monoclinic Nb$_{3}$Mo$_{2}$CrC$_{5}$N in Cm, #8 / DFT (PBEsol) (remark: not the ground state; doubtful) / enthalpy of mixing ΔH$_{mix}$ from the C2/m end members Nb$_{3}$Mo$_{2}$CrN$_{6}$ and Nb$_{3}$Mo$_{2}$CrC$_{6}$ -11.76 meV/atom